With r2SCAN meta-GGA, we obtain for InGa3As3N (Pm) a frequency of the highest optical mode at Γ in the computed cell of 561.2 cm-1 and an enthalpy of mixing ΔH_mix from the Pm end members InGa3As4 and InGa3N4 of 88.72 meV/atom.
Calculations on intermetallic Mg4PdGa (I422) with PET-OMat-S (machine-learned potential) yield a wavenumber of the lowest-lying optical phonon at the Brillouin zone centre (negative if imaginary) of 111.3 cm-1.
Calculations on V6AlGe (Amm2) with HISS yield a N(E) within ~0.2 eV of EF of 0.398 states/eV per atom.
With GGA-PBEsol, we obtain for intermetallic TaIrCoAl (R3m) (under biaxial strain of -2% in the (110) plane) a frequency of the highest optical mode at Γ in the computed cell of 332.9 cm-1, a largest single-site spin moment (m_max) of 1.238 μB, an E_strain of 14.22 meV/atom and a mean in-plane stress σ∥ (positive = tensile) of -8.369 GPa.
Calculations on Mg3CuAg2 (P4/mmm) with r²SCAN+SOC yield a N(E) within ~0.2 eV of EF of 0.300 states/eV per atom.
With r2SCAN meta-GGA, we obtain for the scandium palladium phosphide ScPdP (F-43m) (in the ScPdAs lattice) a ⟨dNN⟩ of 2.639 Å and an average P-site bond length (4 nearest neighbors) of 2.639 Å.
With GGA-PBEsol, we obtain for intermetallic ZrAgGa5 (P4/mmm) (remark: without LO-TO splitting) a highest Γ-point phonon frequency of 222 cm-1.
Calculations on intermetallic TaPt (Cmcm) with DFT-LDA yield a formation energy of -0.57 eV/atom.